## wurtzite GaN (P63mc), Be on Ga's site next to a vacancy of N, charge +1, spin 1/2, about C3v symmetry, nucleus: Ga with 3 N at 1.90 to 1.91 Å, with the most spin, mean of 3 alike
DD-PBE0 on HSE06 geometries results
remark: this charge is never the stable one; the isotropic part lacks core polarization
⁶⁹Ga isotropic hyperfine coupling: 159 MHz
dipolar hyperfine coupling T(⁶⁹Ga) (A∥ = A_iso + 2T): 35.0 MHz

## monoclinic gallium oxide, Fe–C defect pair (Fe_Ga–C_O), charge +1, spin 2, on the Ga site with 6 O at a mean 2.00 Å and the O site with 3 Ga at a mean 1.87 Å, about Cs symmetry, nucleus: Ga with 4 O at 1.83 to 1.86 Å, 3.35 Å from the atom with the most spin, mean of 2 alike
DD-PBE0 on HSE06 geometries results
remark: may be spin-contaminated; the isotropic part lacks core polarization
⁶⁹Ga isotropic hyperfine coupling: 8.22 MHz
dipolar hyperfine coupling T(⁶⁹Ga) (A∥ = A_iso + 2T): 0.95 MHz